Calculated properties

| Formula | Space group | Theory | Remark | Formation energy referenced to the R3c phases of ScAlO3 and InAlO3 [meV atom⁻¹] |
|---|---|---|---|---|
| rhombohedral ScInAl2O6 | R3 | r2SCAN | doubtful: it includes the strain energy of another functional's geometry | 4.034 |